DFT results

Formula & Case & Functional & Remark & Result \\
\hline
H₂_ads → 2 H_ads on Ru(0001) (CH₂CHCHCH₂ precoverage = 2.0 nm⁻²) & periodic surface cell of 1.02 square nanometres & optB88-vdW//rev-vdW-DF2 & the same calculation in rev-vdW-DF2 missed its lab check on clean surfaces' barriers; an adsorbed state may be short-lived & activation barrier from the adsorbed reactant 0.05 eV \\
elementary step AlHF* + * → AlH* + F* on Al₃Ti(110) with Al termination & - & r2SCAN+rVV10//rev-vdW-DF2 & the same calculation in rev-vdW-DF2 missed its lab check & activation barrier from the adsorbed reactant 0.62 eV \\
the reaction Ir(CO)2* → Ir(CO)* + CO* on Ir(211) & - & rev-vdW-DF2 & this method missed its lab check & activation barrier from the adsorbed reactant 0.08 eV \\
the reaction PO* → O* + P* on Al-terminated RuAl(100) & - & rev-vdW-DF2 & this method missed its lab check & activation barrier from the adsorbed reactant 0.42 eV \\
dissociation of adsorbed AlH₃(N(CH₃)₃) into adsorbed AlH₃ and adsorbed N(CH₃)₃ on Al/Co-terminated CoAl(110) & - & rev-vdW-DF2 & this method missed its lab check; it probably has a faster way to split & activation barrier from the adsorbed reactant 0.77 eV; energy of the transition state relative to the gas-phase reactant -2.67 eV \\
reaction Al(CH3CH(CH2)CH3)(EtCp)* → Al(CH3CH(CH2)CH3)* + (EtCp)* on Al/Ni-terminated NiAl(110) & - & RPBE//rev-vdW-DF2 & - & activation barrier from the adsorbed reactant 0.66 eV \\
the reaction CH3CH* → CH3* + CH* on Mo(110) & - & optB88-vdW//rev-vdW-DF2 & the same calculation in rev-vdW-DF2 missed its lab check & activation barrier from the adsorbed reactant 0.96 eV \\
dissociation of adsorbed HCN into adsorbed CN and H on the Hf/N-terminated HfN(100) surface & - & optB88-vdW//rev-vdW-DF2 & the same calculation in rev-vdW-DF2 missed its lab check; the program warned about an electronic state & activation barrier from the adsorbed reactant 0.87 eV \\
the reaction CH2CN* → CH2* + CN* on Ni-terminated δ-Ni2Si(100) (axes b < a < c) & - & rev-vdW-DF2 & this method missed its lab check & activation barrier from the adsorbed reactant 1.04 eV \\
the reaction Ti(C2H4)I3* → TiI3* + C2H4* on Al-terminated γ-TiAl(110) & - & rev-vdW-DF2 & this method missed its lab check & activation barrier from the adsorbed reactant 0.46 eV \\
conversion of the ring species cyclo[C(CH₂CH₃)CH₂CH₂CH₂CH₂]* to cyclo[C(CH₂CH₃)CH₂CH₂CH₂CH]* with release of H* onto Ni(111) & - & optB88-vdW//rev-vdW-DF2 & the same calculation in rev-vdW-DF2 missed its lab check & activation barrier from the adsorbed reactant 0.40 eV \\
elementary step Nb(CH₃)₂Cl₂* + * → Nb(CH₃)₂Cl* + Cl* on NbSi₂(101̄2) with Si termination & - & optB88-vdW//rev-vdW-DF2 & the same calculation in rev-vdW-DF2 missed its lab check; the surface itself rearranges; the barrier may be far too high, as the path may not begin at the reactant's lowest pose & activation barrier from the adsorbed reactant 0.75 eV \\
bond scission of adsorbed CH₂CHCCHCHCHC that gives CHCHCCHCHCHC* and H* on rhodium (111) & - & optB88-vdW//rev-vdW-DF2 & the same calculation in rev-vdW-DF2 missed its lab check & activation barrier from the adsorbed reactant 0.52 eV \\
reaction chain-C6* → CCCCC* + C* on Al/Ir-terminated IrAl(110) & chain-C6: a chain of bare carbon atoms & rev-vdW-DF2 & this method missed its lab check & activation barrier from the adsorbed reactant 1.98 eV \\
the reaction AlH(N(CH3)3)* → Al(N(CH3)3)* + H* on Co(0001) & - & rev-vdW-DF2 & this method missed its lab check & activation barrier from the adsorbed reactant 0.01 eV \\
reaction H2* → 2 H* on Ni/Si-terminated NiSi(111) precovered with 2.6 Si per nm² & periodic surface cell of 1.16 square nanometres & r2SCAN+rVV10//rev-vdW-DF2 & the same calculation in rev-vdW-DF2 missed its lab check on clean surfaces' barriers & activation barrier from the adsorbed reactant 0.44 eV; reverse activation barrier from the separately adsorbed products 1.27 eV; energy of the transition state relative to the gas-phase reactant 0.39 eV \\